| formula | case | method | d(B–N) for the bond formed by the reaction [Å] | bond order (Mayer) of the B–N bond formed on going from reactants to products |
|---|---|---|---|---|
| product complex of the gas-phase ligand exchange Mo((CH3)3CN)2(N(CH3)2)2 + BH3 → MoH((CH3)3CN)2(N(CH3)2) + BH2N(CH3)2 | multiplicity = 1 | ωB97X-D3(BJ) | 1.58 | 0.75 |